First-principles data

formula	space group	system	functional	remark	⁹¹Zr quadrupole coupling constant CQ [MHz]
monoclinic zirconia	P2₁/c	La_{Zr}-Hᵢ pair, charge -1, spin 1/2, about C1 symmetry, nucleus: Zr with 7 O at 2.04 to 2.26 Å, 3.34 Å from the atom with the most spin	r2SCAN on HSE06 geometries	not checked against measurements; this charge is never the stable one	-26.0